Crystal; Theory; Interfacial energy γ [J/m2]
Mg/GaP(110) interface; r2SCAN; 0.0525
TiAl/GaSb(100) interface; r2SCAN; 0.702
CoSi₂/InAs(110) interface; r2SCAN; 1.41
TiAl/AlGaSb₂(001) interface; r2SCAN; 0.828
Cu on SiGe(001); r2SCAN; 1.00
Zr₅Ge₃/Ge(110) interface; r2SCAN; 0.721
Er₃Si₅/AlGaAs₂(110) interface; r2SCAN; -0.00480
Ca5Ge3 on Si(111); r2SCAN; 0.388